Simulation summary

RPA, on RPBE's structures gives the (10-10) facet of Bi1 In1 Pt2 in P-6m2, no. 187 a RPA adsorption energy of OH of 0.33 eV, a ΔE_O* (RPA) of 1.72 eV and an atomic oxygen adsorption energy minus OH adsorption energy within the random-phase approximation (RPA) of 1.38 eV.
RPA, on RPBE's structures predicts that the (110) surface of TiW7 in Im-3m (sites: 1) has a RPA adsorption energy of OH of -1.75 eV.
RPA, on RPBE's structures gives the (001) surface of Y2Sc3Rh2 in C2/m a RPA adsorption energy of OH of -2.72 eV, a ΔE_O* (RPA) of -3.62 eV and an atomic oxygen adsorption energy minus OH adsorption energy within the random-phase approximation (RPA) of -0.90 eV.
RPA, on RPBE's structures predicts that the (0001) facet of Ag8 Na3 Rb1 in R3m, no. 160 (remark: relaxed again to a volume 11% larger than its try's) has a RPA adsorption energy of OH of -0.34 eV.